Calculated properties

GW (G0W0 from r²SCAN) run on rhombohedral BaTiF6 (space group R-3m), +1.2% uniaxial strain parallel to [11-20] finished: calculated band gap = 8.53 eV
r²SCAN run on cubic RhPdCuAl (space group F-43m), (111) plane strained biaxially by +3%, remaining dimensions unchanged finished: calculated band gap = 0.00 eV
LDA run on trigonal VWSe3Te (space group P3m1), same cell size and shape as TaWSe3Te finished: calculated band gap = 0.00 eV
GW (G0W0 from HSE06) run on rhombohedral Mg3Ga2O6 (space group R3m), (0001) in-plane biaxial strain of -0.8% finished: calculated band gap = 5.21 eV
HSE06+D3(BJ) run on rhombohedral ZnAl2S4 (space group R-3m) finished: calculated band gap = 2.38 eV [observed: ZnAl2S4 (layered hexagonal): band gap 4.36 eV]
HSE12s+SOC run on cubic CaLi (space group Pm-3m) finished: calculated band gap = 0.00 eV
HSE06 run on tetragonal NaLiCdTiO4 (space group I-4), (001) plane strained biaxially by +3%, remaining dimensions unchanged finished: calculated band gap = 4.29 eV
mTASK run on monoclinic SnPt2S2Se4 (space group C2) finished: calculated band gap = 1.40 eV
vdW-DF3-opt1 run on half-Heusler ScRhTe finished: calculated band gap = 0.52 eV
HSE06 run on MgCdPt2O6 (space group R3), on the lattice of MgZnPt2O6 finished: calculated band gap = 2.63 eV
GW (G0W0 from HSE06) run on orthorhombic InAlAsSb (space group Pmm2) finished: calculated band gap = 1.06 eV
HSE06 run on rhombohedral Ba2AuAs (space group R-3m) finished: calculated band gap = 1.11 eV
HSE06 run on ScHfRuPt (space group F-43m) finished: calculated band gap = 0.00 eV
HSE06 run on SrPtAl2Si (space group I4mm) finished: calculated band gap = 0.00 eV
HSE06+D3(BJ) run on In3Te4 (space group R-3m), +1% biaxial strain in the (0001) plane, other dimensions held finished: calculated band gap = 0.00 eV
SOGGA11-X run on RbHgScF6 (space group P312) finished: calculated band gap = 7.72 eV
HISS run on trigonal In3Al3NP5 (space group P3m1), under an applied pressure of 3 GPa finished: calculated band gap = 0.70 eV
HSE06 run on orthorhombic As2GeO5 (space group Cmc21) finished: calculated band gap = 3.81 eV
HISS run on LaLuCu2O2S2 (space group P4mm) finished: calculated band gap = 2.98 eV
r²SCAN run on Nb2VCuAu (space group I4mm) finished: calculated band gap = 0.00 eV
GW (G0W0 from r²SCAN) run on orthorhombic Na2PtSe2 (space group Cmc21) finished: calculated band gap = 2.08 eV
HLE17 run on chalcopyrite ZnSiP2, +0.8% uniaxial strain parallel to [100] finished: calculated band gap = 2.27 eV [observed: unstrained ZnSiP2 (chalcopyrite, I-42d): band gap 2.07 eV (pseudodirect)]
r²SCAN+SOC run on monoclinic BAl3P3As (space group Pm) finished: calculated band gap = 0.98 eV
rev-vdW-DF2 run on trigonal In2PAs (space group P3m1), (0001) in-plane biaxial strain of -1.2% finished: calculated band gap = 0.00 eV
HSE06 run on GaIn4P2As3 (space group I-4m2) finished: calculated band gap = 0.82 eV
optB88-vdW run on tetragonal MgHg3Te4 (space group I-42m) (remark: doubtful: the gap is so narrow that the bands may be crossed or inverted) finished: calculated band gap = 0.05 eV
HISS run on L12 MnNi3 (space group Pm-3m), +2% uniaxial strain along [001], other dimensions held finished: calculated band gap = 0.00 eV [observed: unstrained MnNi3 (ordered fcc, Pm-3m): band gap 0 eV (metallic, no gap)]
vdW-DF-cx run on tetragonal BaCaO2 (space group P4/mmm) finished: calculated band gap = 2.00 eV
HSE06 run on SrZnC2O6 (space group R-3), +0.75% biaxial strain in the (10-10) plane finished: calculated band gap = 6.00 eV
DD-RSH-CAM run on monoclinic Be3Zn3TeSe5 (space group Cm) finished: calculated band gap = 3.30 eV
HISS run on HfZrTi2S8 (space group P3m1), -3% uniaxial strain along [11-20] finished: calculated band gap = 1.20 eV
SCAN run on monoclinic HfTiSe4 (space group P21) finished: calculated band gap = 0.31 eV